With HSEsol, we obtain for neutral Ge on the Ti site (Ge$_\text{Ti}$) (site 1 of 3) in Ge1 O8 Ti3 (#3) (24-atom supercell) a calculated maximum bandgap in the neighbourhood of the Fermi energy of 3.871 eV and a calculated HOMO-LUMO gap of 3.871 eV.